DFT results

HfO$_6$Pb$_2$Sn (space group Pmm2), +0.8% uniaxial strain along [100] | DFT (PBEsol) | longest center-to-vertex distance in the Sn coordination polyhedron: 2.129 Å | mean ε$_{trans}$: -0.199 %
ordered Hf$_{0.5}$Zr$_{0.5}$O$_2$ (space group P-4m2), +1.6% uniaxial strain along [110] | DFT (PBEsol) | strain energy: 3.686 meV/atom | axial stress under uniaxial loading (tensile positive): 7.009 GPa
Au$_3$CuSn$_4$ (space group Pmma), +2% uniaxial strain along [001] | revPBE | N(E) within ~0.4 eV of E$_F$: 0.361 states/eV per atom
BaS$_2$Sn (space group R-3m) | DFT (r2SCAN) | calculated direct band gap: 1.601 eV [measured: BaS2Sn (monoclinic, P21/c): band gap 2.4 eV]
aluminium trichloride, freestanding sheet | DFT (LDA) | EA: 2.8 eV
h-BN (space group P63/mmc) | DFT (r2SCAN) (remark: doubtful) | direction-averaged hole mass m$_h$ (harmonic mean): 0.996 mₑ
ordered Ta$_{0.5}$Nb$_{0.5}$Si (space group R-3m) | DFT (PBE) | heat of formation: -0.1 eV atom⁻¹
CsRbLi4Cl6 (space group C2/m), +1% biaxial strain in the (001) plane | DFT (PBE) | calculated direct band gap: 5.130 eV